Q: What does HSE06 give for a Si dangling bond (backed by three Si, a centre of the Pb family) near the interface of nitrided SiO2 on Si(110) (0.8 Å into the Si from interface 1) (remark: one site in one model)?
A: The net spin moment (charge state 0) is 1 μB, the length of the Si atom's shortest bond, to Si (charge state 0) is 2.321 Å, the intrinsic atomic orbital (IAO) charge of the Si atom (charge state 0) is -0.10 e and the largest Hirshfeld spin of one atom, on Si (charge state 0) is 0.57 μB.

Q: What does r2SCAN+rVV10 give for a free-standing (10-10) film of 7 cation layers cut from wurtzite (P63mc) GaN (bare) (remark: the same calculation in HSE06 missed its lab check; the k-mesh can miss a band edge)?
A: The ionisation energy (from the bulk band edge, mean of both faces) is 6.05 eV.

Q: What does optB88-vdW//rev-vdW-DF2 give for CH₃* on Pt(111) (1.29 nm² surface supercell)?
A: The mean adsorption energy per adsorbate (negative if bound) (10.1 per nm²) is -1.83 eV and the mean adsorption energy per adsorbate (negative if bound) (10.9 per nm²) is -1.68 eV.

Q: What does ωB97M-V without VV10//ωB97X-D3(BJ) give for gaseous IBr (name: iodine monobromide)?
A: The dipole moment is 0.63 D.

Task: estimate the r2SCAN+rVV10 result for a C atom (bonded to 3 H and C; C-C 1.53 Å; one of 2 alike) of gaseous 1,3-diisopropyltriazene (Htriaz) (molecule in vacuo).
Answer: bond length C-H 1.09 Å

Q: What does binary-encounter-Bethe (BEB) theory on Hartree-Fock orbitals with an ωB97M-V threshold give for gaseous OsO3F (name: fluorotrioxoosmium) (remark: not checked against measurements; its ionization threshold is unsure; Hartree-Fock's electronic state may differ from DFT's)?
A: The electron-impact ionization rate coefficient (Maxwellian electrons, kT = 2 eV) is 4.6e-17 m³/s, the electron-impact ionization rate coefficient (Maxwellian electrons, kT = 3 eV) is 5.2e-16 m³/s, the electron-impact ionization rate coefficient (Maxwellian electrons, kT = 5 eV) is 4.9e-15 m³/s and the electron-impact ionization rate coefficient (Maxwellian electrons, kT = 10 eV) is 3.6e-14 m³/s.

Task: estimate the ωB97M-V//PBE0-D3(BJ) result for the gas-phase reaction Al(CH3)2Cl → Al(CH3) + CH3Cl (remark: not checked against measurements).
Answer: reaction enthalpy at 298 K 345.1 kJ/mol

Task: estimate the r2SCAN+rVV10 result for the reaction Ti-O + H2O → Ti-OH + H-O of one molecule with one Ti-O bond in TiO₂ in the amorphous state (at a typical 1.92 Å bond making Ti–O–Ti angles of 97° and 155°, target Ti bonded to 6 O, leaving O to 3 Ti) (remark: a learned potential made the glass; other bonds change too; rough, as the saddle's unstable mode wasn't resolved; the attacked bond doesn't fully break; a higher saddle may lie on the way).
Answer: zero-point correction to the transition-state energy (relative to the free gas and the empty glass) 0.05 eV

Q: What does PBEsol ΔSCF on r2SCAN+rVV10 geometries give for an F atom (bonded to Si; F-Si 1.59 Å; one of 2 alike) of intact adsorbed SiF4 on β-Si₃N₄(0001) (6.0 NH₂/nm², 6.0 NH/nm²) (areal coverage of 0.67 per square nanometer) (remark: its lab check passed, but had no case like this)?
A: The core-level F 1s binding energy (from the vacuum level of the adsorbate-free surface, calibrated to one measured line) is 690.41 eV.

Task: estimate the HSE06 ΔSCF on r2SCAN geometries result for the metal atom (of those within 4 Å) whose 1s level changes most at an O vacancy (charge +2) in amorphous InGaZnO₄ quenched at 270 K/ps (remark: not checked against measurements; a learned potential made the glass; without the cell's charged background, about 0.2 eV higher per unit of positive charge; most sites include a lasting rearrangement of the glass).
Answer: core-level Zn 2p binding-energy shift (relative to its element's mean in the defect-free film, mean over the 5 sites where it's bonded to 3 O) 0.61 eV and core-level Zn 2p binding-energy shift (relative to its element's mean in the defect-free film, mean over the 6 sites where it's bonded to 4 O) 0.43 eV

Q: What does vdW-DF2 give for BF₃ on clean W(110) (molecular adsorption, coverage 0.88 nm⁻²) (remark: the same calculation in r2SCAN+rVV10 missed its lab check)?
A: The adsorption energy (negative if bound) is -0.20 eV.

Q: What does PBEsol ΔSCF on r2SCAN+rVV10 geometries give for a surface Mo atom (bonded to O and 10 Mo, and to S of the adsorbate; 1.1 Å below the adsorbate-free surface's top heavy atom) beside intact adsorbed H2S on Mo(110) slab with a p(2×1) array of O adatoms in threefold-coordinated hollows (½ monolayer) (areal coverage of 0.89 per square nanometer) (remark: at best metastable, as a reacted form is lower)?
A: The core-level Mo 3d5/2 binding energy (from the Fermi level, calibrated to one measured line) is 228.03 eV and the core-level Mo 3d5/2 binding-energy shift (relative to the substrate's own line) is 0.13 eV.

Q: What does B2GP-PLYP-D3(BJ)//ωB97X-D3(BJ) give for the InCl₂⁺ + I + 2e⁻ channel in electron ionization of gaseous InCl₂I (remark: not checked against measurements)?
A: The thermochemical threshold energy at 0 K is 10.77 eV.

Task: estimate the RPBE ΔSCF on r2SCAN+rVV10 geometries result for a surface Ru atom (bonded to 9 Ru, and to C of the adsorbate; level with the adsorbate-free surface's top heavy atom; one of 3 alike) beside the adsorbed product of the step GaMe3 → GaMe2* + Me* on pristine Ru(0001) (areal coverage of 0.99 per square nanometer) (remark: its lab check passed, but had no case like this; the product may have lower forms).
Answer: core-level Ru 3d5/2 binding energy (from the Fermi level, calibrated to one measured line) 279.79 eV and core-level Ru 3d5/2 binding-energy shift (relative to the substrate's own line) -0.20 eV

Task: estimate the r2SCAN result for magnesium-doped ZrO₂, monoclinic P21/c polymorph, 3.12% cation-site substitution, 1.56% of O sites vacant as compensation (epitaxially strained to the (001) plane of the polar phase at +2% biaxial strain, in its own lowest-energy orientation, single Zr₃₁MgO₆₃ SQS) (remark: not checked against measurements).
Answer: mean static permittivity (at fixed strain) 19.6, static permittivity normal to the film (at fixed strain, with its long axis in the film's plane and its twofold axis in the film's plane) 21.8, mean optical permittivity 4.76, lowest principal static permittivity (at fixed strain) 16.8, middle principal static permittivity (at fixed strain) 20.2 and highest principal static permittivity (at fixed strain) 21.8

Q: What does r2SCAN+rVV10 give for scandium-doped Hf₀.₅Zr₀.₅O₂, monoclinic P21/c polymorph, 6.25% cation-site substitution, 1.56% of O sites vacant as compensation (epitaxially strained to the (001) plane of the polar phase at +3% biaxial strain, in its own lowest-energy orientation, single Hf₁₅Zr₁₅Sc₂O₆₃ SQS)?
A: The density is 7.583 g/cm³ and the effective polar phonon frequency is 339 cm-1.

Q: What does LDA give for wurtzite AlN co-doped with Ca (8.33% of cation sites) and Si (8.33% of cation sites) ((0001) film, εxx = εyy = 0%, single SQS cell (Al₄₀Ca₄Si₄N₄₈)) (remark: not checked against measurements)?
A: The longitudinal sound speed along c at open circuit is 10.30 km/s.

Q: What does ωB97M-V//ωB97X-D3(BJ) give for gaseous IrI (name: iridium monoiodide) (remark: not checked against measurements; a ground state's spin is unsure)?
A: The adiabatic electron affinity is 1.87 eV.

Task: estimate the scalar-relativistic Hartree-Fock result for an isolated neutral V–La atom pair (lowest state found, impact parameter b = 0, vs. Ecm) (remark: not checked against measurements).
Answer: distance of closest approach (at 3 eV) 2.104 Å, distance of closest approach (at 10 eV) 1.726 Å, distance of closest approach (at 30 eV) 1.424 Å, distance of closest approach (at 100 eV) 1.117 Å, distance of closest approach (at 300 eV) 0.867 Å and distance of closest approach (at 1000 eV) 0.614 Å

Q: What does transition-state theory on optB88-vdW//r2SCAN+rVV10 give for the reaction HfCp2Me2 → Hf(C5H5)2Me* + Me* (HfCp2Me2 = bis(cyclopentadienyl)dimethylhafnium) on native oxide of tungsten, modeled as amorphous WO₃ with 4.1 OH per nm² (1.46 nm² slab cell, gas phase at 10 Pa) (remark: r2SCAN+rVV10 missed its lab check on sticking probabilities; one patch of a glass that a learned potential made; with estimated vibrations)?
A: The log10 of the rate constant of the reaction from the adsorbed state in s⁻¹ (250 °C) is 6.2.

Task: estimate the B2GP-PLYP-D3(BJ)//ωB97X-D3(BJ) result for the gas-phase dissociation ZrCp2Me → ZrCp2 + CH3 (remark: not checked against measurements).
Answer: bond dissociation energy at 0 K 2.93 eV

Q: What does r2SCAN give for an In atom (neighbours O at 2.08, 2.11, 2.13, 2.17, 2.21 and 2.27 Å; nearest metal Ga at 2.89 Å) in amorphous indium gallium zinc oxide with an atomic ratio of In:Ga:Zn = 1:1:2 (undefected host, quenched structure no. 1) (remark: not checked against measurements; a learned potential made the glass)?
A: The initial-state In 1s binding-energy shift (relative to its element's mean in the defect-free film) is -0.66 eV.

Task: estimate the r2SCAN-D4//ωB97X-D3(BJ) result for gaseous ZnCl(Me-amd) (name: chloro(N,N'-dimethylacetamidinato)zinc) (remark: not checked against measurements).
Answer: vertical ionization energy 7.83 eV, adiabatic ionization energy 7.63 eV, adiabatic electron affinity 0.24 eV and anion vertical detachment energy 1.41 eV

Q: What does r2SCAN give for an O atom (bonded to 2 In and 2 Ga; 3.09 Å from the defect) at an O vacancy holding one H (charge +1; as H on metal; the missing O was bonded to 3 In and 1 Ga; nearest metals Ga at 1.7 Å, In at 2.2 Å, In at 2.5 Å, Ga at 3.3 Å and In at 3.4 Å) in amorphous indium gallium oxide with an atomic In:Ga ratio of 3:1 (remark: such values missed their lab check; a learned potential made the glass; the sign means little, as η is near 1)?
A: The quadrupole coupling C_Q of ¹⁷O is -2.84 MHz and the field-gradient asymmetry η is 0.97.

Task: estimate the r2SCAN+rVV10 result for a free-standing h-BN monolayer with one N vacancy and one Br atom on its surface (the relaxed defect's two sides differ, and one is called the upper, where it lands from above).
Answer: computed gap between the filled and empty levels at Γ (in a periodic sheet of 71 atoms) 4.31 eV

Task: estimate the r2SCAN+rVV10 on r2SCAN geometries result for an extra Ru atom in amorphous SiOCN with 11% H (Fermi level at mid-gap) (remark: not checked against measurements; the glass is a bond-switching model).
Answer: most stable charge state 0.00 e

Q: What does ωB97M-V//r2SCAN+rVV10 give for the reaction O-H* + BCl3 → O-BCl2* + HCl (first ligand exchange) on amorphous SiO₂ surface with an OH density of 4.1 nm⁻² (surface cell area 1.45 nm²) (remark: not checked against measurements; one patch of a glass that a learned potential made)?
A: The adsorption energy before reaction (negative if bound) is -0.80 eV, the reaction energy (from the separated reactants to the separated products) is -0.54 eV, the reaction energy (from the separated reactants to the separated products, at the best site found) is -0.72 eV, the reaction energy (from the separated reactants to the adsorbed products, before desorption) is -0.87 eV and the desorption energy of the gaseous product is 0.34 eV.

Q: What does LAK on r2SCAN geometries give for an O atom (bonded to 3 In and 1 Ga; 3.12 Å from the defect) at interstitial H (charge -1; as a hydroxyl; nearest metals In at 2.3 Å, Zn at 2.4 Å, In at 2.5 Å, Zn at 2.5 Å and In at 2.7 Å) in amorphous indium gallium zinc oxide with an atomic ratio of In:Ga:Zn = 4:1:1 (remark: such values missed their lab check; a learned potential made the glass; it may ionize in a larger cell; metals trap two of the electrons, and in HSE06 such forms are almost never as stable as charge +1)?
A: The quadrupole coupling C_Q of ¹⁷O is -3.24 MHz.

Q: What does PBEsol give for Cu_3 on monolayer h-BN (most stable structure located, not reacted with the substrate) (remark: the same calculation in r2SCAN+rVV10 missed its lab check)?
A: The binding energy per atom against isolated adatoms (positive if bound) is 1.27 eV, the energy to detach one atom as an isolated adatom is 1.38 eV, the energy per atom relative to the bulk metal is 2.33 eV and the binding energy per atom against free atoms (positive if bound) is 1.74 eV.

Q: What does r2SCAN + Boltzmann transport with a constant mean free path give for orthorhombic CsHg₂ in Imma (r2SCAN-optimized geometry with lattice parameters a < b < c) (remark: this method missed its lab check; a component's sign depends on the scattering that is assumed; the bands' parts of the mean Hall coefficient nearly cancel, so unequal scattering could change even its sign)?
A: The ordinary weak-field Hall coefficient at 295 K (negative if electron-like) (field along a) is -3.90 ×10⁻¹⁰ m³/C, the ordinary weak-field Hall coefficient at 295 K (negative if electron-like) (field along b) is -2.81 ×10⁻¹⁰ m³/C, the ordinary weak-field Hall coefficient at 295 K (negative if electron-like) (field along c) is 3.20 ×10⁻¹⁰ m³/C and the ordinary weak-field Hall coefficient at 295 K (negative if electron-like) (averaged over directions) is -1.17 ×10⁻¹⁰ m³/C.

Task: estimate the optB88-vdW//PBE0-D3(BJ) result for the gas-phase reaction Ir(C2H4)2Cp → Ir(C2H4)2 + Cp (remark: not checked against measurements).
Answer: reaction enthalpy at 298 K 324.9 kJ/mol

Q: What does PBEsol on rescaled r2SCAN geometries give for Cᵢ in cubic CoSi (cobalt monosilicide) in P2₁3 (p(CH₄) = p(H₂) = 1 bar, assuming no compound formation) (remark: not checked against measurements)?
A: The log10 of the solubility in C atoms per host atom (100 °C) is -64.1, the log10 of the solubility in C atoms per host atom (400 °C) is -33.3 and the log10 of the solubility in C atoms per host atom (800 °C) is -18.8.